DFT results

TaMoN (P4/nmm, No. 129) was studied in DFT-r2SCAN (remark: doubtful: it includes the strain energy of another functional's geometry), where its formation energy equals -0.89 eV/atom.
The (10-11) surface of Sn4As3 (R-3m) (7.2 Å film) was studied in DFT-PBE, where its surface energy equals 0.44 J/m2.
Sn2Ge2C (Cm, No. 8) was studied in DFT-PBE, where its shortest distance between two atoms equals 2.016 Å.
A neutral In-site vacancy (V_{In}) in InGaO3 (R3c, No. 161) (40-atom supercell, elemental reference states) was studied in DFT-PBEsol, where its formation energy equals 8.70 eV.
An Ag atom occupying a Ni lattice site (Ag_{Ni}) in CoNi3Si8 (Pm-3m, No. 221) (1/6 substitution) was studied in DFT-PBEsol, where its substitution energy equals 3.55 eV.
A neutral Si vacancy in Si2N2O (Cmc21) (30-atom cell, from the pure elements) was studied in PET-OMat-S (machine-learned potential), where its formation energy equals 12.73 eV.
A Zr atom occupying a Hf lattice site (Zr_{Hf}) in TiHfNbC3 (P3m1, No. 156) (doped with 25% zirconium) was studied in DFT-PBE, where its lattice constant a equals 3.183 Å, its lattice constant c equals 7.771 Å, its mean distance from the doped site to its 6 nearest neighbours equals 2.303 Å and its change in volume per atom equals 0.309 %.
Within MEAM (force field), Fe2CoNi (P4/mmm, No. 123) is found to have an elastic constant C44 of 110.3 GPa and a Poisson's ratio (Hill average) of 0.343.
Within DFT-PBE, NaNO2(010) surface (Imm2, No. 44) (13.7 Å thick layer) is found to have an electron affinity of 4.35 eV.
Within PBE+D3(BJ), neutral Si on the C site (Si_{C}) (site 2 of 5) in 15R-SiC (cell size N_atoms = 40) is found to have a calculated gap between filled and empty levels of 0.317 eV.
Within DFT-PBE, InSc2N3(10-10) surface (P-3m1, No. 164) (8.4 Å thick layer) is found to have a mean distance to the nearest neighbour of 2.095 Å, a distance between the film's outermost nuclei of 7.306 Å and a shortest distance between two atoms of 2.000 Å.
In the lab, HfTiO4 (orthorhombic, Pbcn) shows an optical gap of 3.42 eV (nanostructure, nanocrystalline sputtered film, allowed indirect transition, optical transmission). HfTiO4 (I41/a) was studied in r2SCAN0, where its calculated band gap equals 6.03 eV.